Computed values

Formula & Space group & System & Method & Remark & Result \\
\hline
NiMoV$_2$ & P4/mmm, No. 123 & pressure: 3 GPa & GGA-PBEsol & doubtful & average electron speed at the Fermi level 2.471 10⁵ m/s \\
TiRh & P4/mmm & +3% uniaxial strain along [001], other dimensions held & TM & - & average electron speed at the Fermi level 3.468 10⁵ m/s; strain energy 9.944 meV/atom; stress along the uniaxial loading direction (positive for tension) 8.027 GPa \\
Cu$_3$Pt & Pm-3m, No. 221 & +2% (110) biaxial strain, out-of-plane dimension fixed & TM & doubtful & average electron speed at the Fermi level 5.161 10⁵ m/s \\
CsPrS2 & R-3m & - & GGA-PBEsol & - & average electron speed at the Fermi level 0.463 10⁵ m/s; spin polarisation of the electronic states near the Fermi level 100 %; maximum atom-resolved spin moment 1.983 Bohr magnetons \\
AlNi$_2$Nb & P4/mmm, No. 123 & - & rSCAN & doubtful & average electron speed at the Fermi level 4.523 10⁵ m/s \\
tetra-auricupride (CuAu) & - & +0.8% axial strain in the [110] direction & WC & doubtful & average electron speed at the Fermi level 9.422 10⁵ m/s \\
Ag$_2$Ta & Immm, No. 71 & - & LAK & - & average electron speed at the Fermi level 5.676 10⁵ m/s \\
rock-salt ZrS & Fm-3m, No. 225 & - & LDA & - & average electron speed at the Fermi level 8.143 10⁵ m/s; total-energy difference E − E_P4/nmm 72.57 meV/atom \\
NiCo$_2$Mo & P4/mmm, No. 123 & - & vdW-DF-C09 & - & average electron speed at the Fermi level 2.151 10⁵ m/s \\
CaIn2Sb & P4/mmm & at 3 GPa & LDA & doubtful & average electron speed at the Fermi level 7.653 10⁵ m/s \\
InCuAuHf & F-43m, No. 216 & - & MS2 & doubtful & average electron speed at the Fermi level 7.076 10⁵ m/s \\
PbIn$_2$ & Fm-3m, No. 225 & - & r2SCAN+D3(BJ) & - & average electron speed at the Fermi level 7.624 10⁵ m/s \\